{"compound": "AgAl3", "space_group": "P4/nmm", "system": "(100) surface, 5.7 Å film", "method": "HISS", "theoretical band gap [eV]": 0.0}